Within r²SCAN, Al4As3P in P-43m, no. 215 is found to have a mass per unit volume of 3.39 g cm⁻³, a decomposition energy (negative if stable) of 5 meV per atom and an energy of cohesion of 3.95 eV atom⁻¹.
Within r2SCAN+rVV10, Sb4Te3Se3 in R3m, no. 160 is found to have a mass per unit volume of 6.12 g cm⁻³, a decomposition energy (negative if stable) of 5 meV per atom and an energy of cohesion of 2.89 eV atom⁻¹.
As measured, Co2Al5 (P63/mmc) has a density of 4.329 g/cm³ (X-ray). Co2Al5 intermetallic in P63/mmc, no. 194 was studied in r²SCAN, where its mass per unit volume equals 4.45 g cm⁻³, its decomposition energy (negative if stable) equals -17 meV per atom, its energy of cohesion equals 4.32 eV atom⁻¹ and its density of states at the Fermi level equals 0.12 per eV per atom.
Within r2SCAN+U, the barium erbium nickel oxide BaEr2NiO5 in Immm, no. 71 is found to have a mass per unit volume of 8.43 g cm⁻³ and a decomposition energy (negative if stable) of 12 meV per atom.